With PET-OMAD-S (machine-learned potential), we obtain for NbZr$_{5}$C$_{6}$ (No. 164) a formation enthalpy of -0.9 eV/atom.

When unstrained Mn3ZnC (cubic, Pm-3m) is measured, the ordered moment is 1.6 μB (for Mn, ferromagnetic cubic phase, between 233 K and 380 K). Calculations on Mn$_{3}$ZnC (No. 221) ((110)-plane biaxial strain: +2.4%) with r²SCAN yield a density of electronic states g(E) within roughly 0.2 eV on either side of the Fermi level of 0.388 states/eV per atom, a spin polarization ratio near the Fermi energy of -10.29 %, a largest atomic spin magnetic moment of 3.335 μB and a mean in-plane stress σ$_{∥}$ (positive = tensile) of 5.925 GPa.

With WC, we obtain for Cu$_{2}$HgBr$_{2}$I$_{2}$ (No. 1) (remark: without LO-TO splitting) a maximum zone-center phonon frequency (no LO-TO splitting) of 176 cm-1.

Calculations on Rb$_{2}$ZnSnTe$_{4}$ (No. 121) with MS2 (remark: doubtful: it includes the strain energy of another functional's geometry) yield a formation enthalpy of -0.7 eV/atom.

Calculations on HfMoP (No. 189) with PET-MAD-S 1.6 (machine-learned potential) yield a cell volume per atom of 16 Å3/atom.

With HISS, we obtain for Rb$_{2}$CaMgF$_{6}$ (No. 225) (remark: without LO-TO splitting) a maximum zone-center phonon frequency (no LO-TO splitting) of 478 cm-1.

Calculations on Ca$_{3}$La$_{3}$As$_{2}$PS$_{3}$ (No. 8) with AM05 yield a mixing energy relative to CaLaAsS and CaLaPS in the R3m structure of 0.859 meV/atom.

Calculations on ordered In$_{0.75}$Ga$_{0.25}$Bi (No. 115) with PET-OMAD-S (machine-learned potential) yield a lowest zone-center optical phonon frequency (negative if imaginary) of 22.42 cm-1.

With r²SCAN, we obtain for 1T-SiTe2 (P-3m1) (+1.2% biaxial strain in the (0001) plane) a density of electronic states g(E) within roughly 0.2 eV on either side of the Fermi level of 0.420 states/eV per atom and a mean Fermi speed of 4.579 10⁵ m/s.

Calculations on MgZnIn2F6 (Fm-3m) with LAK (remark: doubtful: it includes the strain energy of another functional's geometry) yield a formation enthalpy of -2.8 eV/atom.

Calculations on BeCd$_{4}$Se$_{3}$Te$_{2}$ (No. 44) with DFT-LDA yield a calculated min. direct gap of 0.511 eV.

With r²SCAN, we obtain for Y$_{2}$CuIn (No. 225) a formation enthalpy of -0.4 eV/atom.